r2SCAN ΔSCF on r2SCAN+rVV10 geometries predicts that a surface Co atom (bonded to 9 Co, and to Cl of the adsorbate; 0.1 Å above the adsorbate-free surface's top heavy atom; one of 7 alike) beside the adsorbed product of the step MoCl4* → MoCl3* + Cl* (earlier: MoCl5 dissociates at its bond to Cl) on Co(0001) (clean surface) (at a coverage of 1.19/nm²) (remark: its lab check passed, but had no case like this; its calibration, in a metal, may not carry over; the product may have lower forms; about the mean of a spin-split line) has a Co 2p3/2 core-electron binding energy (CEBE) from E_F on a scale anchored to one measured line of 778.25 eV.